r²SCAN+rVV10 gives HfO<sub>2</sub> (Pca2₁) doped with Ti at 12.5% of the cation sublattice (epitaxial constraint: polar phase (111), biaxial strain +2%, orientation of lowest energy for this phase, 1 SQS, Hf<sub>28</sub>Ti<sub>4</sub>O<sub>64</sub>) an effective CN of Ti of 5.5, an average bond length of Ti of 1.983 Å, an effective CN of Hf of 6.5, an average bond length of Hf of 2.127 Å, an effective CN of O of 3.2 and an average bond length of O of 2.106 Å.
r²SCAN+rVV10 predicts that ZrO<sub>2</sub> in the antipolar Pbca structure with a cation-site Ti doping level of 12.5% (epitaxial constraint: polar phase (111), biaxial strain 0%, orientation of lowest energy for this phase, 1 SQS, Zr<sub>28</sub>Ti<sub>4</sub>O<sub>64</sub>) has an effective CN of Ti of 6.4, an average bond length of Ti of 2.045 Å, an effective CN of Zr of 6.8, an average bond length of Zr of 2.147 Å, an effective CN of O of 3.4 and an average bond length of O of 2.129 Å.